[HSE] trigonal Ca14Ac7P6NI28 in P3: calculated band gap = 2.9 eV